Calculated properties

Q: What does r²SCAN+rVV10 give for Ti₂SnO₆ (P4₂/mnm)?
A: The ρ_calc is 5.26 g/cm^3, the decomposition energy (negative if stable) is 35 meV/atom and the E_coh per atom is 6.25 eV per atom.

Task: estimate the r2SCAN result for InVO₄ (I4₁/a).
Answer: ρ_calc 5.81 g/cm^3, decomposition energy (negative if stable) 47 meV/atom and E_coh per atom 5.31 eV per atom
Measurements on InVO4 (phase not stated) find a density of 4.61 g/cm³ (crystalline phase).

Task: estimate the r2SCAN result for Ho₂OsAl₃ (P6₃/mmc).
Answer: ρ_calc 8.87 g/cm^3, decomposition energy (negative if stable) -53 meV/atom and DOS at EF 0.50 per eV per atom

Task: estimate the r²SCAN+U result for MnO₂ (Pbcn).
Answer: ρ_calc 5.28 g/cm^3 and decomposition energy (negative if stable) 18 meV/atom
Measurements on MnO2 (phase not stated) find a density of 5.03 g/cm³ (given as specific gravity).

Q: What does r2SCAN give for Ti₃Ta₂N₄ (P3̄m1)?
A: The ρ_calc is 9.61 g/cm^3, the E_coh per atom is 7.07 eV per atom and the DOS at EF is 0.459 per eV per atom.

Q: What does r²SCAN+U give for Gd₂Mo₂O₇ (I4₁/a)?
A: The ρ_calc is 7.35 g/cm^3 and the decomposition energy (negative if stable) is -30 meV/atom.

Task: estimate the r2SCAN result for SiB2O5 (P212121).
Answer: ρ_calc 2.78 g/cm^3, decomposition energy (negative if stable) 74 meV/atom and E_coh per atom 6.56 eV per atom

Q: What does r2SCAN give for Hf₅C₂ (P6₃/mmc)?
A: The ρ_calc is 12.57 g/cm^3, the decomposition energy (negative if stable) is 86 meV/atom, the E_coh per atom is 7.30 eV per atom and the DOS at EF is 0.61 per eV per atom.

Task: estimate the r2SCAN result for La₄NiTi₂N₇ (Immm).
Answer: ρ_calc 6.31 g/cm^3, decomposition energy (negative if stable) -31 meV/atom, E_coh per atom 6.06 eV per atom and DOS at EF 0.06 per eV per atom

Q: What does r²SCAN+rVV10 give for Rh2ZrS5 (P-1)?
A: The ρ_calc is 4.96 g/cm^3, the decomposition energy (negative if stable) is 102 meV/atom and the E_coh per atom is 5.10 eV per atom.

Q: What does r2SCAN give for MgIn₂Ga (Cmcm)?
A: The ρ_calc is 5.72 g/cm^3, the decomposition energy (negative if stable) is 85 meV/atom, the E_coh per atom is 2.36 eV per atom and the DOS at EF is 0.26 per eV per atom.

Q: What does r2SCAN give for Mn₂IrAl (Pnma)?
A: The ρ_calc is 9.77 g/cm^3, the decomposition energy (negative if stable) is -17 meV/atom, the E_coh per atom is 4.86 eV per atom and the DOS at EF is 0.44 per eV per atom.